Computed values

crystal	symmetry	system	theory	remark	result
diamond cubic Si	Fd-3m	Al on Si's site next to a vacancy of Si, net spin 1 μB at charge 0 and 2 μB at charge -1	HSE06 hybrid DFT	the spin is unsure; such values missed their lab check	relaxation energy in charge state 0, from the equilibrium geometry of charge state -1 0.04 eV; dimensionless Huang–Rhys coupling constant S for the defect relaxing in charge state 0 from its charge -1 geometry 4.5; ħω_eff, charge state q = 0, along the 0/-1 configuration coordinate 9 meV; relaxation energy in charge state -1, from the equilibrium geometry of charge state 0 0.09 eV; dimensionless Huang–Rhys coupling constant S for the defect relaxing in charge state -1 from its charge 0 geometry 7.2; ħω_eff, charge state q = -1, along the 0/-1 configuration coordinate 12 meV
wurtzite AlN with In on 33.3% of the cation sites	-	(0001) film at -1% biaxial strain, one quasi-random Al32In16N48 cell	DFT-LDA	not checked against measurements	longitudinal bulk acoustic wave velocity along the c axis, open circuit 8.55 km/s
tetragonal (P42/nmc) ZrO2 with Al on 6.25% of the cation sites, Ce on 3.12% of the cation sites and compensating vacancies on 1.56% of the O sites	-	stress-free, one quasi-random Zr29Al2CeO63 cell	DFT (PBEsol)	not checked against measurements	smallest pseudocubic lattice constant 5.070 angstrom; second-longest pseudocubic lattice parameter 5.089 angstrom; long-axis lattice parameter of the pseudocubic cell 5.195 angstrom
gaseous CoI(CO)2	-	name: dicarbonyliodocobalt	ωB97M-V//ωB97X-D3(BJ)	spin-contaminated; lacks the spin-orbit correction	I 5p contribution to the orbital from which the electron is removed in vertical ionisation 83 %; Co 3d contribution to the orbital from which the electron is removed in vertical ionisation 13 %; √⟨r²⟩ of the orbital emptied upon vertical ionization 1.7 angstrom
o-HfO$_2$	Pca2$_1$, no. 29	N replacing O, charge +2, spin 1/2, on the O site with 3 Hf at a mean 2.10 Å, about C1 symmetry, nucleus: Hf with 6 O at 1.99 to 2.28 Å and 1 N at 2.10 Å, 2.1 Å from the atom with the most spin	PBEsol on HSE06 geometries	the electron may be partly the host's own; the isotropic part lacks core polarization	isotropic component of the ¹⁷⁷Hf hyperfine tensor -13.6 MHz; ¹⁷⁷Hf anisotropic hyperfine parameter b (A∥ = a + 2b) 2.31 MHz
a single Al adatom on Co(0001)	-	-	r2SCAN+rVV10	this method missed its lab check on metal adatoms	adsorption energy referenced to the isolated gas-phase atom (negative if bound) -3.920 eV
A-type La$_2$O$_3$	-	Al replacing La neighboring a native O interstitial, ground-state structure at each charge state q	HSE06 hybrid DFT	the pair may not be bound; not checked against measurements	transition level ε(+1/0) measured from the VBM 1.07 eV; linear pressure coefficient of ε(+1/0) − E$_{VBM}$ -38 meV/GPa; pressure coefficient of the (+1/0) transition level relative to the conduction band, as depth below the CBM 43 meV/GPa
Si substituting for Al at the Σ7 (321)[-111] symmetric tilt grain boundary in CsCl-type RuAl	-	substituting for Al 2.3 Å from the boundary plane, one solute atom per 1.00 nm²	r2SCAN meta-GGA	not checked against measurements	segregation energy from substitutional solution in the RuAl bulk (negative when the solute is bound) 0.11 eV